Calculated properties

compound, symmetry, method, result
AgCoIO6, C2, r²SCAN, electron density of states mass 2.9 m_e; effective density of conduction states at 300 K 1.3e+20 per cm³; distance to the next conduction band of its spin 0.11 eV; hole mass 5.4 m_e; hole density of states mass 5.8 m_e; effective density of valence states at 300 K 3.5e+20 per cm³
Ti3Cu4Al2, P-3m1, r²SCAN, shear modulus 64.6 GPa; Young's modulus 168 GPa; Poisson ratio 0.30; density 5.99 g/cm³; hydrostatic bulk modulus 140 GPa; universal anisotropy index 1.6
YbAgO2, R-3m, r²SCAN, mean electron effective mass 13.00 electron masses
SiP, R3m, r2SCAN+rVV10, hole mass (in the ab plane) 1.9 m_e; hole mass (along c) 0.17 m_e